SnFe5 (No. 164), neutral Sn_Fe center (next to 8 Fe and 3 Sn), 36-atom cell, Sn-rich by PBEsol => defect formation enthalpy ΔHf 1.75 eV
AgAu6Zr (No. 12), neutral Zr_Ag center, 32-atom cell, from the pure elements by r²SCAN => defect formation enthalpy ΔHf -1.32 eV